Computed values

We ran r²SCAN on H at an interstitial site next to Al-site Sc in w-AlN (charge -1, Cs symmetry, local vibrational mode: the 2nd highest of 3) and found that its change in harmonic wavenumber upon deuteration at the defect's H site is -432.0 cm-1 and its ν(H)/ν(D) (harmonic, H → D at the defect) is 1.387. When a rearranged form of bare β-Ga2O3(010), after replacing 2.9 O per nm² by S (1.37 nm² cell) is calculated with r²SCAN+rVV10, the broken backbonds per supercell is 0.0. When an O atom (bonded to 1 In, 1 Ga and 1 Zn; 3.56 Å from the defect) at an O vacancy holding one H (charge +1; as H on metal; the missing O was bonded to 1 Ga and 2 Zn; nearest metals Ga at 1.7 Å, Zn at 2.0 Å, Ga at 3.0 Å, Zn at 3.1 Å and Ga at 3.7 Å) in low-density non-crystalline InGaZnO<sub>4</sub> (mass density 5.53 g/cm³) is calculated with r²SCAN (remark: not checked against measurements; a learned potential made the glass; without the cell's charged background, about 0.2 eV higher per unit of positive charge; with the core hole its sign may differ), the initial-state O 1s core-level binding energy shift relative to the O average in the defect-free film is -0.32 eV and the change in the atom's initial-state O 1s binding energy on introducing the defect is 0.22 eV. We ran ωB97M-V//ωB97X-D3(BJ) on the gas-phase ion-pair formation e⁻ + ZrCp2Me2 → ZrCpMe2⁺ + Cp⁻ + e⁻ (remark: not checked against measurements) and found that its thermodynamic threshold (T = 0 K) is 8.50 eV. When HCOO(ads) → HCO(ads) + O(ads) on the Mo(110) surface is calculated with RPBE//rev-vdW-DF2, the activation energy from the adsorbed reactant is 0.19 eV. When gaseous SiH2FI⁻ (doublet, anion of: fluoroiodosilane) is calculated with ωB97X-D3(BJ), the ∠H–Si–I is 91 degrees. We ran PBE0-D3(BJ)//ωB97X-D3(BJ) on gaseous InMe(NHtBu) (name: (tert-butylamido)(methyl)indium) (remark: not checked against measurements) and found that its IP_vert is 6.95 eV, its AIE is 5.82 eV, its VEA is 0.91 eV, its EA_adiab is 1.50 eV and its vertical detachment energy (VDE) of the anion is 1.73 eV. We ran r²SCAN on an Al vacancy in Al<sub>2</sub>Lu (Fd-3m) (remark: this method missed its lab check on diffusion in compounds) and found that its defect formation energy (effective), E<sub>f</sub>^eff, for the on-stoichiometry crystal at 300 °C is 1.70 eV. When a surface Ga atom (bonded to 3 As, and to Cl of the adsorbate; 0.3 Å below the adsorbate-free surface's top heavy atom) beside the adsorbed product of the step MoO2Cl2 → MoO2Cl* + Cl* on clean GaAs(110) surface (adsorbed at an areal density of 0.74/nm²) is calculated with HSE06 ΔSCF on r²SCAN+rVV10 geometries (remark: its lab check passed, but had no case like this; its calibration, in a metal, may not carry over; the product may have lower forms), the gallium 2p3/2 ionisation energy referred to the adsorbate-free surface's vacuum level after calibration against a single measured line is 1122.11 eV. When an N atom (bonded to 2 C and Si, and to Al of the surface) of intact adsorbed SiMe3(NMe2) on pristine aluminum (111) substrate (adsorbed at an areal density of 0.91/nm²) is calculated with r²SCAN on r²SCAN+rVV10 geometries (remark: the hole is probably overscreened in this small cell), the N Bader charge (core-hole state, incl. hole charge) is -1.36 e and the Bader electrons gained by the adsorbate upon core-hole creation (overestimates the charge transfer) is 0.33. We ran rev-vdW-DF2 on SiHCl(ads) → SiCl(ads) + H(ads) on the Ir(111) surface (remark: not checked against measurements) and found that its reaction energy E<sub>rxn</sub>, non-interacting separate adsorbates is -0.73 eV. We ran ωB97X-D3(BJ) on gaseous SbBr2(NH2) (name: amidodibromoantimony) and found that its length of the shortest bond between central Sb and ligand Br is 2.474 Å, its max. central atom-ligand distance d(Sb-Br) is 2.503 Å, its Sb-N internuclear distance is 1.993 Å, its Br–Sb–Br angle is 97 degrees, its smallest Br–Sb–N bond angle is 93 degrees and its maximum Br-Sb-N angle is 101 degrees. When the reaction [C4H7O]* + Hf(NEtMe)4 → NEtMe* + [C4H7O]Hf(NEtMe)3* (Hf(NEtMe)4 = tetrakis(ethylmethylamido)hafnium) at a full inhibitor layer of butanal (bound by butanal → C4H7O* + ½ H2; 4.0 per nm²) on clean (110) surface of tungsten (1.48 nm² supercell) is calculated with rev-vdW-DF2//r²SCAN+rVV10 (remark: not checked against measurements; the top may be a constrained point on the way into the layer), the E<sub>TS</sub> relative to the separated reactants is 3.56 eV. We ran PBE0-D3(BJ) on r²SCAN+rVV10 geometries on the reaction Ti-O + H2O → Ti-OH + H-O of one molecule with one Ti-O bond in amorphous TiSi<sub>2</sub>O<sub>6</sub> network (at the bond giving the lowest saddle point located) (remark: barely checked against measurements; a learned potential made the glass; probably about 0.2 eV too low, to judge by coupled cluster on molecules; the search is unsure in glasses with a metal) and found that its reaction barrier measured from the molecule's most stable state beside the bond is 0.52 eV. We ran r²SCAN on a Ga atom (neighbours O at 1.85, 1.86 and 1.87 Å; nearest metal In at 3.02 Å; 1.77 Å from the defect) with the most spin in its sphere at an O vacancy holding one H (charge 0; as H on metal; the missing O was bonded to 3 Ga; nearest metals Ga at 1.8 Å, In at 2.0 Å, Ga at 2.7 Å, Ga at 3.3 Å and Ga at 3.4 Å) in amorphous indium-gallium oxide (1:1 In:Ga) (remark: a learned potential made the glass; this form is never the stable one in HSE06) and found that its local s spin magnetization inside the PAW sphere is 0.079 electrons, its p contribution to the atom's net spin in its projector augmented-wave (PAW) sphere is 0.105 electrons and its d-orbital spin population in the atom's PAW sphere is 0.007 electrons. When the etch step (*Si)2(*SiH)SiF + HCl(g) → (*Si)(*SiH)SiClF + *SiH (HCl breaking the Si-Si back bond) on Si(100)-(2×1), with one H on each dimer atom (1.18 nm² cell) is calculated with rev-vdW-DF2//r²SCAN+rVV10 (remark: r2SCAN+rVV10 missed its lab check on barriers), the E<sub>a</sub> from the adsorbed state is 1.25 eV, the transition state energy with respect to the separated reactants is 1.00 eV, the transition-state energy relative to the final state, E<sub>TS</sub> − E<sub>FS</sub> is 1.39 eV and the overall energy barrier (largest energy rise from any state to any later state) is 1.25 eV. When an O atom (bonded to 2 In and 2 Ga at 1.89 to 2.23 Å) in amorphous indium-gallium oxide (2:1 In:Ga) (undefected host, quenched structure no. 2) is calculated with HSE06 on r²SCAN geometries (remark: such values missed their lab check; a learned potential made the glass), the ¹⁷O quadrupole coupling C_Q (eQV_zz/h) is -1.63 MHz. We ran GGA-PBEsol on pseudomorphic tungsten on the bare (100) face of cubic-phase TaN (remark: the same calculation in r2SCAN+rVV10 missed its lab check on wetting; depends on the slab's thickness, as the crystal is unstable; includes a change of the substrate itself; a soft, vacancy-free slab, unlike the real crystal; the slab's layers can slide, which moves energies by 0.2 eV) and found that its formation energy per atom of monolayer 2 relative to the unstrained bulk metal is -0.35 eV. We ran ωB97M-V//r²SCAN+rVV10 on the reaction F* + aniline → NHPh* + HF on amorphous SiO2 with 4.1 F per nm² (1.45 nm² cell) (remark: r2SCAN+rVV10 missed its lab check on barriers; one patch of a glass that a learned potential made; the slab has a lower form) and found that its activation barrier relative to the adsorbed state is 1.51 eV and its E<sub>TS</sub> relative to the separated reactants is 0.73 eV. We ran r²SCAN on YRh5 (P6/mmm) (r2SCAN structure) and found that its ρλ along the a axis at constant λ is 8.62 ×10⁻¹⁶ Ω m², its ρλ along the c axis at constant λ is 5.45 ×10⁻¹⁶ Ω m² and its ρλ (constant λ, from direction-averaged σ) is 7.22 ×10⁻¹⁶ Ω m². We ran PBEsol (partly with r²SCAN force constants) + T-matrix and Boltzmann transport on Al on C's site in 3C-SiC (F-43m) (charge +3, 2 unpaired electrons, Al relaxed off the site, like an interstitial beside a vacancy, no free-carrier scattering, 1e20 defects/cm³) (remark: the same calculation in r2SCAN missed its lab check on dopants that give free carriers; leaves out scattering by the defect's spin or reorientation; from a small supercell, whose images affect the defect strongly) and found that its mean rate of pure mass-difference scattering of phonons by defects at 2 THz is 0.022 ns⁻¹, its mean rate of pure mass-difference scattering of phonons by defects at 3 THz is 0.12 ns⁻¹, its mean rate of pure mass-difference scattering of phonons by defects at 4 THz is 0.45 ns⁻¹, its mean rate of pure mass-difference scattering of phonons by defects at 6 THz is 3.6 ns⁻¹, its mean rate of pure mass-difference scattering of phonons by defects at 8 THz is 17 ns⁻¹ and its mean rate of pure mass-difference scattering of phonons by defects at 12 THz is 9.2 ns⁻¹. When the bond-breaking step that turns adsorbed SiHCH₂CHCH₂ into adsorbed SiCH₂CHCH₂ plus hydrogen adatom on Ni/Si-terminated NiSi(111) is calculated with harmonic transition-state theory on optB88-vdW//rev-vdW-DF2 (remark: the same calculation in rev-vdW-DF2 missed its lab check on barriers; the surface itself rearranges; the saddle is mainly another motion than the bond's breaking), the 200 °C forward rate constant, log10(k/s⁻¹) is 5.0, the 300 °C forward rate constant, log10(k/s⁻¹) is 6.4 and the 400 °C forward rate constant, log10(k/s⁻¹) is 7.4. When CaCu5-type LaCu<sub>5</sub> ((10-11) surface orientation, [-12-10] transport direction, no grain boundaries, purely diffuse surface scattering) is calculated with r²SCAN + a Boltzmann size-effect model (remark: not checked against measurements; its bulk resistivity comes from a calculation that missed its lab check; the phonons aren't converged), the 295 K resistivity of a 5 nm-thick film is 48.2 μΩ-cm, the 295 K resistivity of a 10 nm-thick film is 40.8 μΩ-cm and the 295 K resistivity of a 20 nm-thick film is 37.0 μΩ-cm. When CaF2-type CoSi<sub>2</sub> is calculated with RPBE + Boltzmann transport with electron-phonon scattering (remark: the same calculation in r2SCAN missed its lab check on Hall coefficients for a constant mean free path), the ordinary R<sub>H</sub> (295 K, B → 0) is 2.24 ×10⁻¹⁰ m³/C and the lattice-scattering-limited Hall mobility at 295 K is 21 cm2/V·s. When one W atom filling a single Ta vacancy 3.3 Å beneath the Si-terminated (10-12) facet of TaSi<sub>2</sub> is calculated with rev-vdW-DF2 (remark: this method missed its lab check on pure metals), the formation energy of substitutional W on the Ta site (referenced to the elemental solids) is 0.58 eV and the energy of the impurity at this site relative to the same kind of site 4.2 Å deep (negative means more stable here) is -0.02 eV. When Zn-for-Sn substitution in a freestanding 1T-phase SnS<sub>2</sub> monolayer is calculated with rev-vdW-DF2 (remark: a lower bound, as the guest's own compounds aren't counted; not checked against measurements), the zero-charge defect formation energy, tin-rich growth conditions, bulk hcp Zn as reference phase is 1.33 eV and the zero-charge defect formation energy, sulfur-rich growth conditions, bulk hcp Zn as reference phase is 0.22 eV. When an intermediate formed when Al(C<sub>2</sub>H<sub>5</sub>)<sub>3</sub> undergoes gas-phase ligand exchange with Al(CH<sub>3</sub>)<sub>3</sub> to yield Al(C<sub>2</sub>H<sub>5</sub>)<sub>2</sub>(CH<sub>3</sub>) and Al(C<sub>2</sub>H<sub>5</sub>)(CH<sub>3</sub>)<sub>2</sub> (spin multiplicity 1, containing both the breaking and the forming bonds) is calculated with ωB97X-D3(BJ), the entropy difference ΔS vs. free reactants (298 K, 1 bar) is -208.9 J/(mol K), the interatomic distance of the additional Al···Al contact between the reactants is 2.54 Å, the Al–Al Mayer bond order (additional bond between the reactants) is 0.22 and the Hirshfeld charge of the first reactant fragment is 0.01 e. When gaseous HfCp(NH2)⁻ (doublet, anion of: amido(cyclopentadienyl)hafnium) is calculated with ωB97X-D3(BJ), the E<sub>ZPE</sub> is 2.862 eV. When SiH<sub>4</sub>(a) + Cl(a) → SiH<sub>3</sub>(a) + HCl(a) on C54 TiSi<sub>2</sub>(111) (Si-terminated) is calculated with r²SCAN+rVV10//rev-vdW-DF2 (remark: the same calculation in rev-vdW-DF2 missed its lab check; a pose with a barely broken bond is lower), the activation barrier with respect to the separately adsorbed reactants is 0.96 eV. When the gas-phase dissociative ionization e⁻ + Ru(CO)3(PH3) → Ru(CO)3⁺ + PH3 + 2 e⁻ is calculated with ωB97M-V//ωB97X-D3(BJ) (remark: not checked against measurements; far from the other functionals), the thermodynamic threshold (T = 0 K) is 8.64 eV. When H at an interstitial site next to Si-site P in HfSiO<sub>4</sub> (I4<sub>1</sub>/amd) (Cs-symmetric defect, net charge 0) is calculated with r²SCAN, the length of the defect's P-H bond is 1.386 Å and the total spin magnetic moment is 0 μB. When the gas-phase dissociation Ir(acac)(CO) → Ir(CO) + acac (acac: acetylacetonato) is calculated with ωB97M-V//ωB97X-D3(BJ) (remark: not checked against measurements), the dissociation energy at 0 K is 3.51 eV.